formula; symmetry; method; result
La₂Ag₃NiAl₂; P3m1; DFT-r2SCAN; E_f -0.32 eV atom⁻¹
Cu2Al; P4/nmm; DFT-r2SCAN; "density of states within about 0.2 eV of the Fermi energy 0.358 states/eV per atom; polarization-averaged intraband plasma energy 9.454 eV; unscreened plasma energy in the basal plane 9.982 eV; Drude plasma frequency for light polarized along c 8.300 eV; ρ0λ averaged over transport directions 6.460 10⁻¹⁶ Ω m²; bulk resistivity × MFP, basal plane 5.759 10⁻¹⁶ Ω m²"